r2SCAN + a Boltzmann-Landauer line model run on a polycrystalline C11b WSi2 interconnect line with no liner, trench twice as deep as wide, 295 K, diffuse walls, grains as long as the conductor is wide (remark: not checked against measurements; some of the line model's inputs missed their lab checks; the grain boundaries' resistance may depend on the cell; the grain boundaries' resistance may not be converged; another form of a grain boundary would change it) finished: R/L at 8 nm trench width = 22500 Ω/μm, R/L at 10 nm trench width = 11600 Ω/μm, R/L at 15 nm trench width = 3530 Ω/μm, R/L at 20 nm trench width = 1520 Ω/μm, R/L at 50 nm trench width = 110 Ω/μm